crystal  space group  system  theory  remark  result
clean copper (111) surface  -  reaction Ru(tmm)(CO)3 → Ru(CO)3* + tmm* (Ru(tmm)(CO)3 = tricarbonyl(trimethylenemethane)ruthenium) at a full inhibitor layer of CF3COOH (bound by CF3COOH → C2O2F3* + ½ H2; 6.1 per nm²), cell footprint 1.48 nm²  rev-vdW-DF2//r2SCAN+rVV10  not checked against measurements; a surface atom is drawn up, over an unknown barrier; from a constrained structure, not a true saddle  transition-state energy relative to the separated reactants 3.13 eV; activation barrier relative to the adsorbed state 3.39 eV; shift of the transition-state energy by the inhibitor, inhibited less uninhibited surface, each at its best site 3.14 eV
Y-substituted polar orthorhombic HfO$_{2}$ with Y on 6.25% of cation sites and 1.56% of the O sites vacant to compensate it  -  (111)-oriented film, ε = +3% (biaxial), one Hf$_{30}$Y$_{2}$O$_{63}$ special quasirandom structure, monodomain, x1 along the long cell axis, x3 along P referenced to fluorite  LDA  not checked against measurements; functionals disagree widely  d$_{33}$,eff of a clamped film along the film normal 1.99 pm/V
SOCl$_{2}$ adsorbed on TiN(111) with a full monolayer of NH at the next N lattice sites  -  coverage 1.08 per nm², reacted: split into SOCl (on Ti) and Cl (on Ti), 1 S-Cl bond opened  vdW-DF2  not checked against measurements; an idealized termination; other products may be lower  E$_{ads}$ for reactive adsorption from the gas phase (negative if exothermic) -2.24 eV
amorphous SiO$_{2}$ with 4.1 OH/nm²  -  band of the antisymmetric deformation of CH3 bonded to N (the lower in wavenumber of 2 such; 2 modes per cell) at the reacting site after the step O-H* + O-Hf(NEtMe)3* → (O)2Hf(NEtMe)2* + HNEtMe (earlier: Hf(NEtMe)4 binds at O-H and loses NEtMe as HNEtMe), cell covering 1.5 square nanometres  GGA-PBEsol  not checked against measurements; one small patch, and a learned potential made the glass; the product may have lower forms; rough, from few k-points  infrared intensity per cell, sum of the two in-plane polarizations 23 km/mol
amorphous InGaZnO$_{4}$ with 6.9 OH groups/nm²  -  N atom (bonded to 2 C and Ta, and to Ga of the surface) of intact adsorbed Ta(NMe2)5, adsorbed at a surface density of 0.86 × 10¹⁴ per cm²  r2SCAN ΔSCF on r2SCAN+rVV10 geometries  not checked against measurements; one small patch, and a learned potential made the glass; the surface is metastable, as it has a lower form; at best metastable, as a reacted form is lower  core-level N 1s binding-energy shift (relative to N bonded to 2 C and Ta in gaseous Ta(NMe2)5, 1.45, 1.45 and 2.04 Å from its heavy neighbours) 0.16 eV; initial-state part of the N 1s shift (relative to N bonded to 2 C and Ta in gaseous Ta(NMe2)5, 1.45, 1.45 and 2.04 Å from its heavy neighbours) 1.01 eV; final-state (screening) part of the N 1s shift (relative to N bonded to 2 C and Ta in gaseous Ta(NMe2)5, 1.45, 1.45 and 2.04 Å from its heavy neighbours) -0.85 eV
CuAl$_{2}$ (copper dialuminide)  I4/mcm  Al_Cu-V_Cu pair  GGA-PBEsol  not checked against measurements  pair binding energy (Cu vacancy and Al on Cu's site, > 0 is attractive) 0.06 eV
[VO$_{2}$(C$_{2}$H$_{4}$NO$_{2}$)(OH)]− in water  -  trigonal bipyramidal, singlet, ligand bound by 1 amine N and 1 carboxyl O; ligand, in any protonation state: glycinate  ωB97M-V/SMD//B3LYP-D4 with 12 explicit outer waters  -  net intrinsic atomic orbital charge of the outer-sphere water molecules -0.36 e
gaseous BCl(NMe3)  -  name: chloro(trimethylamine)boron  PBE0-D3(BJ)//ωB97X-D3(BJ)  not checked against measurements  first vertical ionization energy 6.54 eV; adiabatic ionization potential 5.78 eV
gaseous RhF4⁻  -  triplet, anion of: rhodium tetrafluoride  r2SCAN-D4//ωB97X-D3(BJ)  the singlet is spin-contaminated, so the true gap is probably about twice this  triplet-to-singlet electronic energy change 0.45 eV
a-In-Ga-Zn-O (In:Ga:Zn = 2:1:2) containing an H_i defect  -  Δμ = 0 relative to ½H$_{2}$, E$_{F}$ = CBM, sample 7 with 161 atoms  HISS  a learned potential made the glass; not checked against measurements; includes a lasting rearrangement of the glass  lowest formation energy over all sites for a hydroxyl next to two trapped electrons at charge -1 -0.41 eV
CsCl-type Mg$_{0.5}$Hg$_{0.5}$  -  -  RPBE + Boltzmann transport with electron-phonon scattering  the same calculation in r2SCAN missed its lab check; may not be converged; the phonons aren't converged  electron-phonon resistivity ρ$_{e}$-ph at T = 295 K 6.80 uOhm cm; EMFP at 295 K (ρλ product / phonon-limited resistivity) 11.4 nm
amorphous HfO2 between TiN(001) electrodes  -  O atom (bonded to 3 Hf at 2.07 to 2.18 Å; 4.1 Å into the amorphous HfO2 from the electrode's outer plane) in a stack  PBEsol ΔSCF on r2SCAN geometries  atoms' shifts narrowly missed their lab check; one small model of the interface; the stack has a lower, rebuilt form; the oxide's binding energies are probably too high  O 1s XPS peak position in binding energy (E$_{F}$ = 0, calibrated to one measured peak) 531.14 eV